Simulation summary

| Formula | Space group | Case | Theory | Remark | Result | experiment |
|---|---|---|---|---|---|---|
| ordered Ga0.2Al0.8As | I-4, #82 | - | MACE-MPA-0+D3(BJ) (machine-learned potential) | - | formation energy -0.4 eV per atom | - |
| hafnium tin sulfide HfSnS4 | Imma, #74 | (110) surface plane, thickness t = 10.2 Å | HSE06@PBE | - | calculated band gap 2.0 eV | - |
| Ta-W-Mo compound TaWMo | Fmm2, #42 | (100) surface plane, thickness t = 4.8 Å | GGA-PBEsol | - | surface energy 3.8 J/m² | - |
| sinoite (disilicon dinitride oxide) | - | (110) surface plane, thickness t = 18.8 Å | r²SCAN | - | ionization energy 6.9 eV | - |
| Y2Sc2InN5 | C2/m | neutral Sc-on-Y antisite, 30-atom cell | PBE0 | - | calculated widest gap near the Fermi level 2.471 eV; calculated gap between filled and empty levels 2.471 eV | - |
| tantalum molybdenum nitride TaMoN | P4/nmm, #129 | (100) surface plane, thickness t = 7.7 Å | WC | - | calculated band gap 0.0 eV | - |
| ordered CdSe0.5Te0.5 | P3m1, #156 | - | PW91 | - | calculated band gap 0.2 eV | - |
| CdPbSeTe (11-20) | P3m1, #156 | thickness t = 6.9 Å | GGA-PBEsol | - | mean distance to the nearest neighbour 2.703 Å; distance between the film's outermost nuclei 4.867 Å; shortest distance between two atoms 2.582 Å | - |
| InGa4P4Sb | Cm, #8 | neutral indium antisite on the phosphorus site (site 2 of 4), 30 atoms/cell | GGA-PBE | doubtful | net spin moment of the cell 0.136 μB; largest spin moment on one atom 0.012 μB | - |
| lanthanum orthoantimonate (010) | Pbcn, #60 | thickness t = 12.9 Å | GGA-PBEsol | - | ionization energy 5.3 eV | - |
| ordered TiGe0.5Si1.5 (100) | C2, #5 | thickness t = 6.4 Å | SevenNet-l3i5 (machine-learned potential) | - | surface energy 1.5 J/m² | - |
| cadmium metaarsenate (11-20) | P-31m, #162 | thickness t = 4.9 Å | GGA-PBE | - | calculated smallest direct gap 2.320 eV | - |
| α-elemental tin (111) | - | film thickness: 7.5 Å, termination: H | GGA-PBEsol | - | calculated band gap 0.3 eV | bulk Sn (α (gray tin), Fd-3m): band gap = 0.0 eV (zero-gap) |
| Co2Ag2Si3Ge | Pm, #6 | - | r2SCAN+rVV10 | doubtful: it includes the strain energy of another functional's geometry | energy of mixing from CoAgSi2 and CoAgGe2 in the Pmc21 structure -2.553 meV/atom | - |
| CdHg3I5Br3 | Pmm2, #25 | - | PBE+D3(BJ) | - | electron effective mass 0.21 electron masses | - |
| AlInGaAs3 | P1 | - | PET-OMat-S+D3(BJ) (machine-learned potential) | - | formation energy -0.3 eV per atom | - |
| Co-Au compound CoAu | P4/mmm, #123 | - | GGA-PBE | - | resistivity times mean free path, ρλ (mean over directions) 7.568 10⁻¹⁶ Ω m²; resistivity times mean free path, ρλ (in the basal plane) 7.790 10⁻¹⁶ Ω m²; resistivity times mean free path, ρλ (along c) 7.159 10⁻¹⁶ Ω m²; energy of mixing from Au and Co in the Fm-3m structure 250.2 meV/atom | - |
| InGaNAs (11-20) | R3m, #160 | thickness t = 7.6 Å | r²SCAN | - | electron affinity 4.5 eV | - |
| InGa2As2Sb | P3m1, #156 | - | GGA-PBE | - | formation energy -0.2 eV per atom | - |
| Ti-Ta-Mo compound TiTa3Mo4 | Cmm2, #35 | hafnium incorporated on the molybdenum sublattice (site 4 of 4), 12.5% Hf-doped | GGA-PBEsol | - | density of states within about 0.4 eV of the Fermi level 0.952 states/eV per atom | - |
| NaLiH2 | P4/mmm | - | GGA-PBE | - | mean electronic relative permittivity 3.481 | - |
| Sn3STe2 | P-3m1, #164 | neutral tellurium vacancy, 24 atoms per supercell, pure elements as reference | r²SCAN | doubtful | formation energy 1.7 eV | - |
| ordered PdGe0.5Si0.5 | Pmn2_1, #31 | - | rev-vdW-DF2 | doubtful: it includes the strain energy of another functional's geometry | formation energy -0.5 eV per atom | - |
| ZrOS | P213 | (001) surface, 11.4 Å film | GGA-PBEsol | - | ionization energy 4.8 eV | - |